Within r2SCAN+rVV10, HfS$_2$ in R$\bar{3}$m (at 600 kelvin) is found to have a cubic forces at classical thermal displacements percent of harmonic of 24, a four phonon percent of heat carrying phonons scattering of 13 and a tunnelling percent of conductivity of 2. Within DFT-r2SCAN, Pd$_7$Se$_4$ in P2$_1$2$_1$2 (at 300 kelvin) (remark: metallic, and in good metals electrons carry most of the heat; the lattice part leaves out scattering by electrons, so may be too high) is found to have an electronic thermal conductivity by Wiedemann Franz at 300 K of 7.9 W/(m K), a lattice thermal conductivity of 1.5 W/(m K), an isotopically pure lattice thermal conductivity of 1.5 W/(m K), a lattice thermal conductivity in 100 nm grains of 1.2 W/(m K), a lattice thermal diffusivity of 0.65 mm²/s, an isochoric heat capacity of 2.26 MJ/(m³ K) and a heat capacity weighted anharmonic linewidth percent of frequency of 2.8.